When the gas-phase insertion SiBr4 + SiHCl → SiHBrClSiBr3 is calculated with ωB97X-D3(BJ), the Hirshfeld charge on the less positive Si at the reaction site in the product is 0.18 e and the Hirshfeld charge on the more positive Si at the reaction site in the product is 0.22 e.